We ran DFT-LDA on a neutral Si vacancy (next to 1 Ge and 3 Si) in GeSi3 (Pmmn) (32-atom cell) and found that its theoretical gap between filled and empty levels is 0.000 eV. When Cu-site Zn (site 5 of 5) in triclinic Sc5Cu5O13 (P1, no. 1) (site fraction 1/10) is calculated with r2SCAN meta-GGA, the theoretical gap between filled and empty levels is 0.074 eV. When a neutral Sr-site vacancy (next to 4 F and 5 O) in tetragonal Sr2FeO3F (I4mm, no. 107) (28-site supercell) is calculated with vdW-DF2, the theoretical gap between filled and empty levels is 0.083 eV. We ran DFT-LDA on Mg-site In in trigonal Sr3Mg2Cu2As4 (P-3m1, no. 164) (doped with 25% indium) and found that its theoretical gap between filled and empty levels is 0.000 eV. We ran vdW-DF3-opt2 on neutral Al on the Sb site (next to 1 Al and 3 Ga) in trigonal Ga5AlAs3Sb3 (P3m1, no. 156) (48-site supercell) and found that its theoretical gap between filled and empty levels is 0.000 eV. When neutral P on the In site in rhombohedral InAl4P4Sb (R3m, no. 160) (40-site supercell) is calculated with DFT (PBEsol), the theoretical gap between filled and empty levels is 0.000 eV. We ran DD-r2SCANH on In-site Mg in trigonal CaInGaF6 (P312, no. 149) (doped with 25% magnesium) and found that its theoretical gap between filled and empty levels is 2.653 eV and its net spin moment of the cell is 1 μB. When As-site Ge (site 1 of 2) in monoclinic In2Ga2PAs3 (C2, no. 5) (site fraction 1/12) is calculated with DFT-LDA, the theoretical gap between filled and empty levels is 0.000 eV. We ran DD-PBE0 on N substituting for O (site 1 of 2) in Li2H4O2BrI (Pmm2) (1 in 8) and found that its theoretical gap between filled and empty levels is 3.210 eV, its net spin moment of the cell is 1 μB and its largest spin moment on one atom is 0.624 μB. We ran DFT-LDA on neutral Cd on the Pb site (site 2 of 4) in monoclinic Pb4Cd2SnTe7 (Cm, no. 8) (42-site supercell) and found that its theoretical gap between filled and empty levels is 0.017 eV. When monoclinic Ge2Sb4SeTe7 (Pm, no. 6) is calculated with rVV10, the theoretical gap between filled and empty levels is 0.185 eV. When a neutral Li-site vacancy (site 2 of 2) in triclinic LiFeO3 (P1, no. 1) (30-site supercell) is calculated with HISS (remark: not the ground state), the theoretical gap between filled and empty levels is 1.697 eV, the net spin moment of the cell is 19 μB and the largest spin moment on one atom is 2.773 μB. We ran r2SCAN meta-GGA on Si substituting for N (site 4 of 5) in Sc3GaN4 (Pmmm) (6.25% Si) and found that its theoretical gap between filled and empty levels is 0.000 eV. We ran r2SCAN meta-GGA on Ag-site Ta in delafossite AgInO2 (R-3m, no. 166) (site fraction 1/7) and found that its theoretical gap between filled and empty levels is 0.000 eV. When a neutral O-site vacancy (next to 1 Te) in monoclinic SrTeO4 (C2/c, no. 15) (24-site supercell) is calculated with DFT (PBEsol), the theoretical gap between filled and empty levels is 2.105 eV. We ran HSE06 hybrid DFT on N-site Ge in trigonal CsNO2 (P3121, no. 152) (doped with 5.56% germanium) and found that its theoretical gap between filled and empty levels is 2.230 eV, its net spin moment of the cell is 1 μB and its largest spin moment on one atom is 0.229 μB. When O-site N (site 2 of 9) in triclinic US2O9 (P-1, no. 2) (doped with 2.78% nitrogen) is calculated with N12-SX, the theoretical gap between filled and empty levels is 3.030 eV, the net spin moment of the cell is 1 μB and the largest spin moment on one atom is 0.533 μB. When neutral Pb on the S site (next to 3 Bi and 3 Pb) in trigonal Pb2Bi2S3Po2 (P-3m1, no. 164) (36-site supercell) is calculated with HSE06 hybrid DFT (remark: doubtful), the theoretical gap between filled and empty levels is 0.058 eV. We ran SOGGA11-X on Ta-site Ge in monoclinic KTaO3 (C2/m, no. 12) (site fraction 1/6) and found that its theoretical gap between filled and empty levels is 4.918 eV, its net spin moment of the cell is 1 μB and its largest spin moment on one atom is 0.732 μB. When Li-site Pd in tetragonal Li2CrF6 (P42/mnm, no. 136) (site fraction 1/8) is calculated with DFT (PBEsol), the theoretical gap between filled and empty levels is 0.000 eV. We ran HSE06 hybrid DFT on P substituting for Se (site 3 of 3) in Sb2Se3 (P21/m) (1 in 24) and found that its theoretical gap between filled and empty levels is 0.000 eV. We ran r2SCAN+rVV10 on a neutral native Hf interstitial in monoclinic Hf4S5Te3 (Pm, no. 6) (24-site supercell) and found that its theoretical gap between filled and empty levels is 0.000 eV. We ran rev-vdW-DF2 on K-site Sr in orthorhombic CsKSb3 (Fmmm, no. 69) (site fraction 1/6) and found that its theoretical gap between filled and empty levels is 0.000 eV. When Sb substituting for P (site 2 of 3) in GaAlNP (Cm) (1 in 9) is calculated with DFT (PBEsol), the theoretical gap between filled and empty levels is 0.000 eV.